Simulation summary

Mo(110)-(2×1) with 0.5 ML of O in threefold hollow sites, surface Mo atom (bonded to 2 O and 10 Mo, and to O of the adsorbate; 1.1 Å below the adsorbate-free surface's top heavy atom; Mo-O 2.04 to 2.07 Å, Mo-Mo 2.60 to 3.16 Å, Mo-adsorbate O 2.34 Å; one of 2 alike) beside reacted hexafluoroacetylacetone (enol) (split into C5HF6O2 (on Mo) and H (on O)), coverage 0.89 per nm² by r²SCAN on r²SCAN+rVV10 geometries (remark: other products may be lower) => Bader charge on Mo in the ground state 0.77 e, q_Bader(Mo) with the core hole (hole charge included) 0.30 e
hexagonal niobium(III) nitride (NbN) in P-6m2, molybdenum interstitial migration by DFT (r2SCAN) => Bader charge of Mo in the lowest-energy configuration 0.63 e, m_Mo, lowest-energy state 0.0 μB, relaxation volume in the lowest-energy state 28.6 Å3, shortest Mo-N distance in the lowest-energy state 1.90 Å, shortest Mo-Nb distance in the lowest-energy state 2.26 Å
an extra Mo atom in amorphous ZrB2, relaxed from the largest voids, mean over sites by DFT (r2SCAN) (remark: a learned potential made the glass) => Bader charge of Mo at the saddle point of the lowest-barrier hop 0.24 e, QTAIM atomic volume of Mo at the saddle point of the hop with the smallest migration barrier 17.2 Å3, local magnetic moment of Mo at the transition state of the lowest-barrier jump 0.0 μB, distance between Mo and the closest neighboring atom at the saddle point of the lowest-barrier jump 2.15 Å
an extra Mo atom in amorphous SiBCN with 8% H, charge 0, mean over cells' lowest sites by DFT (r2SCAN) (remark: the glass is a bond-switching model; the guest binds to a flaw of the glass in some cells) => QTAIM charge of Mo 1.25 e, total magnetisation 0 μB
molybdenum interstitial in amorphous SiO2, charge +3, mean over cells' lowest sites by DFT (r2SCAN) (remark: a learned potential made the glass) => QTAIM charge of Mo 1.96 e, total magnetisation 3 μB
gaseous hexacarbonylmolybdenum (Mo(CO)6), Mo atom (bonded to 6 C), isolated molecule by r²SCAN on r²SCAN+rVV10 geometries => Bader charge on Mo in the ground state 1.39 e, q_Bader(Mo) with the core hole (hole charge included) 1.11 e
Si(100)-(2×1):H with H–Si–Si–H dimers, Mo atom (in Cl2HMoO; bonded to O, H and 2 Cl, and to Si of the surface) of reacted MoO2Cl2 (split into Cl2HMoO (with H from the slab, on Si) and O (on Si)), coverage 0.85 per nm² by r²SCAN on r²SCAN+rVV10 geometries (remark: other products may be lower; less sure, as electrons probably drifted into a level that the hole pulls down) => q_Bader(Mo) with the core hole (hole charge included) 1.34 e, increase in the adsorbate's Bader electron population with the core hole (an overestimate of the charge transfer) 0.80
bare Ir(111), Mo atom (in C4MoO4; bonded to 4 C, and to 3 Ir of the surface) of reacted Mo(CO)6 (split into C4MoO4 (on Ir) and 2 × CO (on Ir)), coverage 0.98 per nm² by r²SCAN on r²SCAN+rVV10 geometries (remark: other products may be lower) => Bader charge on Mo in the ground state 1.30 e, q_Bader(Mo) with the core hole (hole charge included) 0.92 e, increase in the adsorbate's Bader electron population with the core hole (an overestimate of the charge transfer) 1.03
excess Mo atom dissolved in porous OSG (SiCOH) at two methyl groups per three Si, charge +1, mean over cells by DFT (r2SCAN) (remark: the glass is a bond-switching model) => Bader charge of Mo at the start of migration 1.49 e, initial-state total magnetic moment for migration 3 μB, dNN(Mo) in the initial state of migration 1.69 Å, E_strain(IS) of the amorphous host, migration 5.89 eV
cubic elemental ruthenium (Ru) in Fm-3m, substitutional Mo on the Ru site at the (111) intrinsic stacking fault by r²SCAN (VASP) => molybdenum Bader net charge at the nearest site to the fault plane 0.9 e, d_min(Mo–Ru) at the site closest to the fault plane 2.622 Å, Mo off-site displacement (site nearest the fault plane) 0.00 Å, molybdenum Bader net charge away from the fault (bulk-like site) 0.8 e, d_min(Mo–Ru) far from the fault 2.688 Å, off-center displacement of Mo far from the fault 0.00 Å
2H-moly disulfide in P63/mmc, phosphorus-vacancy pair (P_S–v_S), 2H polytype, at the measured lattice, charge -1 by DFT (r2SCAN) => q_Bader(Mo) for one atom 3.7 Å from the defect center 1.15 e, q_Bader(S) averaged over 2 atoms 4.1 Å from the defect center -0.66 e, q_Bader(S) averaged over 2 atoms 4.2 Å from the defect center -0.64 e, q_Bader(S) for one atom 4.6 Å from the defect center -0.66 e, q_Bader(S) for one atom 4.8 Å from the defect center -0.64 e, q_Bader(S) for one atom 5.3 Å from the defect center -0.65 e
molybdenum interstitial in amorphous WSi2, relaxed from the largest voids, mean over sites by DFT (r2SCAN) (remark: a learned potential made the glass) => Bader charge of Mo at the saddle point of the lowest-barrier hop 0.22 e, QTAIM atomic volume of Mo at the saddle point of the hop with the smallest migration barrier 15.2 Å3, local magnetic moment of Mo at the transition state of the lowest-barrier jump 0.0 μB, distance between Mo and the closest neighboring atom at the saddle point of the lowest-barrier jump 2.37 Å
α-cristobalite SiO2(101) surface with 4.9 single silanol groups per nm², Mo atom (in Cl3HMo; bonded to H and 3 Cl, and to O of the surface) of the adsorbed product of the step O-MoCl4* + AlHMe2 → O-MoHCl3* + AlMe2Cl (earlier: MoCl5 binds at O-H and loses Cl as HCl), coverage 0.61 per nm² by r²SCAN on r²SCAN+rVV10 geometries (remark: the product may have lower forms) => Bader charge on Mo in the ground state 2.03 e, site-resolved Mo spin moment in the electronic ground state 0.82 μB
molybdenum interstitial in hydrogenated SiCN glass, 39 at.% hydrogen, charge +2, mean over cells' lowest sites by DFT (r2SCAN) (remark: the glass is a bond-switching model) => QTAIM charge of Mo 1.30 e, total magnetisation 1.5 μB
OH-terminated amorphous InGaZnO4 (6.9 OH nm⁻²), Mo atom (bonded to 6 F, and to O of the surface) of intact adsorbed MoF6, coverage 0.86 per nm² by r²SCAN on r²SCAN+rVV10 geometries (remark: one small patch, and a learned potential made the glass; the surface is metastable, as it has a lower form; at best metastable, as a reacted form is lower; a bond of the surface opens) => Bader charge on Mo in the ground state 3.07 e
one Mo atom on free-standing monolayer 1H-MoS2 with two neighbouring S vacancies in the upper face, where it lands from above by r²SCAN+rVV10 => QTAIM charge of Mo 0.56 e, Mo magnetic moment (Hirshfeld) 1.31 μB, total magnetisation 2 μB, minimum Mo-Mo distance 2.43 Å, r_min(Mo–S) 2.49 Å
hydroxyl-terminated bixbyite Y2O3(111) with 3.1 bridging OH groups per square nanometer, Mo atom (in ClMoO2; bonded to 2 O and Cl, and to O of the surface) of the adsorbed product of the step O-H* + MoO2Cl2 → O-MoO2Cl* + HCl, coverage 0.52 per nm² by r²SCAN on r²SCAN+rVV10 geometries (remark: the product may have lower forms) => Bader charge on Mo in the ground state 2.55 e
cubic zirconium(III) nitride (ZrN) in Fm-3m, molybdenum interstitial by DFT (r2SCAN) => q_Bader(Mo) 0.37 e, atomic magnetic moment of molybdenum 0.0 μB, defect relaxation volume 24.9 Å3, shortest molybdenum-nitrogen distance 2.04 Å, shortest molybdenum-zirconium distance 2.22 Å
clean (110) surface of RuAl, Mo atom (in Cl2MoO2; bonded to 2 O and 2 Cl, and to 2 Ru of the surface) of reacted MoO2Cl2 (split into Cl2MoO (on Al and Ru) and O (on Al and Ru)), coverage 1.00 per nm² by r²SCAN on r²SCAN+rVV10 geometries (remark: other products may be lower) => Bader charge on Mo in the ground state 1.67 e, q_Bader(Mo) with the core hole (hole charge included) 1.24 e, increase in the adsorbate's Bader electron population with the core hole (an overestimate of the charge transfer) 1.23
single Mo atom on S-deficient freestanding monolayer 1H-WS2, two neighbouring S atoms removed from the top surface, where it lands from below by r²SCAN+rVV10 => QTAIM charge of Mo 0.88 e, Mo magnetic moment (Hirshfeld) 3.71 μB, total magnetisation 4 μB, r_min(Mo–S) 2.42 Å, r_min(Mo–W) 2.96 Å
molybdenum interstitial in amorphous GeO2, charge +1, mean over cells' lowest sites by DFT (r2SCAN) (remark: a learned potential made the glass) => QTAIM charge of Mo 2.59 e, total magnetisation 1 μB
bare Cu(111), Mo atom (in Cl3MoO; bonded to O and 3 Cl, and to 2 Cu of the surface) of the adsorbed product of the step MoOCl4 → MoOCl3* + Cl*, coverage 1.14 per nm² by r²SCAN on r²SCAN+rVV10 geometries (remark: may be in another magnetic state; the product may have lower forms) => Bader charge on Mo in the ground state 1.72 e, q_Bader(Mo) with the core hole (hole charge included) 1.34 e, increase in the adsorbate's Bader electron population with the core hole (an overestimate of the charge transfer) 1.13
hexagonal rhenium (Re) in P63/mmc, molybdenum diffusing by the vacancy mechanism, on Re's site, paired with a vacancy of Re by DFT (r2SCAN) => Bader atomic charge of molybdenum in the transition-state configuration 0.60 e, m_Mo at the TS 0.0 μB, saddle-point relaxation volume -2.0 Å3, d_min(Mo-Re) at the TS 2.69 Å
cubic columbium (Nb) in Im-3m, Mo_Nb at the (112) CTB, after sliding sideways from the ideal structure by DFT (r2SCAN) => molybdenum Bader net charge at the nearest site to the fault plane -0.72 e, shortest interatomic distance from Mo at the site adjacent to the fault plane (closest site) 2.771 Å, molybdenum Bader net charge away from the fault (bulk-like site) -0.75 e, shortest interatomic distance to Mo at a site far from the fault 2.81 Å, V_rel (far from the fault) -2.8 Å3